bare (111) face of copper, full inhibitor layer of butanoic acid (bound by nPrCOOH → C4H7O2* + ½ H2), 1.48 nm² surface unit cell, packing density 6.1 molecules/nm² by rev-vdW-DF2//r²SCAN+rVV10 (remark: r2SCAN+rVV10 missed its lab check on layers' densities and losses) -> mean reaction energy per molecule -0.64 eV, reaction energy of putting back the most weakly held molecule -0.49 eV